DFT-LDA predicts that NaSbBr2Cl2 (Pm) (+3% biaxial strain in the (100) plane, other dimensions held) has a calculated electronic band gap of 1.57 eV. r2SCAN meta-GGA predicts that PbZnSnSe4 (I-4) (+1% uniaxial strain along [001]) has a cell parameter a of 5.668 Å, a c of 13.79 Å, a calculated density of 5.301 g/cm3, a mean NN distance of 2.565 Å, a distance from zinc to the closest atom in its first coordination shell of 2.488 Å and a first-shell Zn bond distance (max.) of 2.488 Å.